DFT results

CdZn3Mg4Te8 in C2; DFT-PBEsol; effective mass of electrons: 0.13 m0
AlZn2AgSe4 in Fmm2; DFT-PBEsol; effective mass of electrons: 0.10 m0
TiGeN2O in Cc; AM05 (remark: doubtful); effective mass of electrons: 2.04 m0
Mo4WS10 in Cm, 2D sheet, number of layers: 1; HSE12; effective mass of electrons: 0.35 m0
SnSrS3 in R-3; MS0; effective mass of electrons: 0.37 m0
Sn3S5Se in P31m, 2D sheet, N = 2 layers; rVV10; effective mass of electrons: 0.40 m0
MoCu2Se4 in P-42m; rev-vdW-DF2; effective mass of electrons: 0.96 m0
GaInAg2Mg4S8 in Amm2; mTASK; effective mass of electrons: 0.34 m0
Ge3Se2O4 in P1; DFT-PBEsol; effective mass of electrons: 0.32 m0
MgBa2F6 in P-3m1; vdW-DF2 (remark: doubtful); effective mass of electrons: 0.89 m0
In4CaSr2O9 in R32; DFT-r2SCAN; effective mass of electrons: 0.31 m0
CdK2GeSeS3 in Cm; DFT-HSE06 (remark: doubtful); effective mass of electrons: 0.29 m0
ZnK3H5 in I4/mcm; DFT-PBEsol; effective mass of electrons: 0.62 m0
Al3AgAsPTe2 in I212121; HISS; effective mass of electrons: 0.38 m0
Mo2SeTe3 in P2/m; DFT-r2SCAN; effective mass of electrons: 0.58 m0
CsHSe in P21/m; mBEEF; effective mass of electrons: 0.43 m0
tin sesquioxide in C2/m, 2D sheet, number of layers: 1; DFT (LDA); effective mass of electrons: 0.78 m0
boron antimonide in P42/mnm; DFT-PBEsol; effective mass of electrons: 0.36 m0
BiGa2Mg4SbN8 in Pm; DFT-PBEsol (remark: doubtful: the gap is so narrow that the bands may be inverted); effective mass of electrons: 0.09 m0
HgCd3Se4 in Amm2; MS2; effective mass of electrons: 0.04 m0
bismuth selenobromide in P3m1, 2D sheet, N = 2 layers; HSE06+D3; effective mass of electrons: 0.25 m0
Rb2CaZn2S4 in C2/m; TASK (remark: doubtful); effective mass of electrons: 0.59 m0
B4AsP3 in P-43m; DFT-PBEsol; effective mass of electrons: 0.37 m0
InAl2YN4 in C2/m; DFT-PBEsol; effective mass of electrons: 0.49 m0